Computed values

Within r2SCAN, GaAuBa3 [Fmmm, orthorhombic] is found to have a nearest neighbours (Ga–Ga) of 2.55 Å, a nearest neighbours (Ba–Au) of 3.29 Å and a nearest neighbours (Ba–Ba) of 3.52 Å.
Within r2SCAN, Y4RhAg3 [P4/mmm] is found to have a mean Bader basin volume (Y) of 16.5 Å³, a mean Bader basin volume (Rh) of 28.2 Å³ and a mean Bader basin volume (Ag) of 29.4 Å³.
Mn2NbHf [I4/mmm, tetragonal] was studied in r2SCAN, where its unscreened plasma energy of free electrons equals 3.29 eV, its least unscreened plasma energy over polarisations equals 2.27 eV, its lowest plasmon equals 18.28 eV, its sunlight absorbed by an opaque piece equals 40 %, its daylight through a 10 nm film equals 11 % and its width of hyperbolic range equals 0.00 eV.
Within r2SCAN, Ga3Ni2Y [P6/mmm, hexagonal] is found to have a resistivity times mean free path along worst axis of 12.5 ×10⁻¹⁶ Ω m².
Within r2SCAN, Mn2Cd3Te5 [I-4m2, tetragonal] is found to have a Neel temperature of 98 K, a mean field temperature of 185 K, a Curie Weiss temperature of -197 K, a magnon bandwidth of 20 meV, a fastest magnon speed of 9.9 km/s and a slowest magnon speed of 0.10 km/s.
Within r2SCAN, TiAlCsO4 [Imm2, orthorhombic] is found to have an electrons per atom (filled shells, Cs 5p) of 5.9, a band centre from the valence band top (filled shells, Cs 5p) of -6.57 eV, an electrons per atom (filled shells, Al 3p) of 0.7, a band centre from the valence band top (filled shells, Al 3p) of -2.76 eV, an electrons per atom (filled shells, Ti 3d) of 2.1 and a band centre from the valence band top (filled shells, Ti 3d) of -2.70 eV.
NpNd2Rb2S6 [C2/m, monoclinic] was studied in r2SCAN+rVV10, where its volume equals 30.9 Å³/atom.
Within r2SCAN, LaKO2 [P6_3/mmc, hexagonal] is found to have an energy of formation of -2.86 eV/atom.
Within r2SCAN, bcc In is found to have a states at the Fermi level per eV per atom of its element (In 5s) of 0.13 and a states at the Fermi level per eV per atom of its element (In 5p) of 0.31.
GaIr5Hf2 [Pbam, orthorhombic] was studied in r2SCAN, where its permittivity at 633 nm (ε1) equals 14 and its permittivity at 633 nm (ε2) equals 20.
Within r2SCAN, vlasovite (ZrNa2Si4O11) [C2/c, monoclinic] is found to have a distance to the next valence band of 0.02 eV.
Within r2SCAN, Al5Au2Ca [Immm, orthorhombic] is found to have a permittivity at 633 nm (ε1) of 4.7 and a permittivity at 633 nm (ε2) of 30.
Within r2SCAN, CuBiGe2S6 [C2/c, monoclinic] is found to have a field gradient Vzz (Bi) of -4.94 ×10²¹ V/m², a field gradient's asymmetry (Bi) of 0.89, a quadrupole coupling size (Bi) of 50.4 MHz, a highest NQR line (Bi) of 7.85 MHz, a field gradient Vzz (Cu) of -5.21 ×10²¹ V/m² and a field gradient's asymmetry (Cu) of 0.15.
BiGaBa2As [P2_1/m, monoclinic] was studied in r2SCAN+rVV10, where its states at the Fermi level equals 0.43 per eV per atom.
Within r2SCAN+U, Rb3UCl6 [P21/c] is found to have a sizes of spin moments (with spin-orbit coupling, U) of 2.61 μB and a net spin moment (with spin-orbit coupling) of 2.90 μB per formula unit.
PtPdSe4 [C2/m, monoclinic] was studied in r2SCAN+rVV10, where its states at the Fermi level equals 0.31 per eV per atom.
Ca2Al(OH)6Br·2H2O [P-1, triclinic] was studied in HSE06, where its calculated band gap equals 5.97 eV.
Within r2SCAN, ZnNiMg4 [I4/mcm, tetragonal] is found to have an elastic constant (C11) of 74.6 GPa, an elastic constant (C12) of 65.1 GPa, an elastic constant (C13) of 27.5 GPa, an elastic constant (C33) of 113 GPa, an elastic constant (C44) of 26.8 GPa and an elastic constant (C66) of 37.4 GPa.
Within r2SCAN, Ca3Ba2Si4 [C2/m, monoclinic] is found to have a resistivity times mean free path along worst axis of 257 ×10⁻¹⁶ Ω m² and a spin polarisation of current of 5 %.
SrTmAgSe3 [P21/m] was studied in r2SCAN+rVV10, where its nearest neighbours (Ag–Se) equals 2.62 Å, its nearest neighbours (Tm–Se) equals 2.82 Å and its nearest neighbours (Sr–Se) equals 3.11 Å.
Within r2SCAN, MgPd12Ag3 [P4/mmm] is found to have a field gradient Vzz (Mg) of -0.09 ×10²¹ V/m², a field gradient's asymmetry (Mg) of 0.00, a quadrupole coupling size (Mg) of 0.451 MHz and a highest NQR line (Mg) of 0.135 MHz.
WZrLi2N4 [Pmn2_1, orthorhombic] was studied in r2SCAN, where its electrons per atom (filled shells, Zr 4d) equals 2.1, its band centre from the valence band top (filled shells, Zr 4d) equals -2.93 eV, its electrons per atom (filled shells, W 5d) equals 3.5, its band centre from the valence band top (filled shells, W 5d) equals -3.82 eV, its electrons per atom (filled shells, N 2p) equals 4.2 and its band centre from the valence band top (filled shells, N 2p) equals -2.40 eV.
Hg2ZnS3 [P3m1] was studied in r2SCAN shifted to the HSE06 gap, where its refractive index at 589 nm (across c) equals 2.70 and its refractive index at 589 nm (along c) equals 2.90.
Within r2SCAN, TaNbPd2B2 [Amm2] (remark: metallic, and in good metals electrons carry most of the heat) is found to have a bulk over shear modulus of 2.01, a longitudinal sound speed of 6.05 km/s, a transverse sound speed of 3.31 km/s, a mean sound speed of 3.69 km/s, a Debye temperature of 475 K and a minimum lattice thermal conductivity of 1.3 W/(m K).
Within r2SCAN, IrYGe2 [Immm, orthorhombic] is found to have an absorption of a small sphere in water (400 to 700 nm) of 12 μm²/μm³ and an absorption of a small sphere in water (700 to 1350 nm) of 7.4 μm²/μm³.
Within r2SCAN, Pt4Mg8B [Fd-3m, cubic] is found to have an elastic constant (C11) of 147 GPa, an elastic constant (C12) of 66.2 GPa and an elastic constant (C44) of 34.8 GPa.
SnULi2Se4 [P2/m, monoclinic] was studied in r2SCAN, where its sizes of spin moments (with spin-orbit coupling, U) equals 1.90 μB and its net spin moment (with spin-orbit coupling) equals 1.91 μB per formula unit.
Within HSE06, CsCrF6 [R-3m] is found to have a sizes of the largest moments within atomic spheres (Cr) of 0.85 μB.
Sc3Y5Se8 [R-3m, rhombohedral] was studied in r2SCAN, where its colour CIELAB (L*) equals 77, its colour CIELAB (a*) equals 3, its colour CIELAB (b*) equals 50 and its colour CIELAB (C*) equals 50.
Sc3YS6 [P2_1/m, monoclinic] was studied in r2SCAN, where its mean electron mass equals 0.89 m_e.
AuCu2Pt [Pmmm, orthorhombic] was studied in r2SCAN, where its electrons per atom (filled shells, Pt 5d) equals 9.2, its band centre from the Fermi level (filled shells, Pt 5d) equals -2.90 eV, its electrons per atom (filled shells, Cu 3d) equals 9.8, its band centre from the Fermi level (filled shells, Cu 3d) equals -2.35 eV, its electrons per atom (filled shells, Au 5d) equals 9.7 and its band centre from the Fermi level (filled shells, Au 5d) equals -4.69 eV.
Within r2SCAN+rVV10, Sn2AuSe [R-3m, rhombohedral] is found to have a field gradient Vzz (Sn) of 1.60 ×10²¹ V/m², a field gradient's asymmetry (Sn) of 0.00, a field gradient Vzz (Se) of 2.80 ×10²¹ V/m² and a field gradient's asymmetry (Se) of 0.00.